DFT results

hybrid DFT (HSE06) gives Ag₂BiZnF₈ [P2/m] a sizes of the largest moments within atomic spheres (Ag) of 0.34 μB.
hybrid DFT (HSE06) predicts that CuFeBr2Cl2 [C2] has a sizes of the largest moments within atomic spheres (Fe) of 3.88 μB, a sizes of the largest moments within atomic spheres (Br) of 0.14 μB and a sizes of the largest moments within atomic spheres (Cl) of 0.13 μB.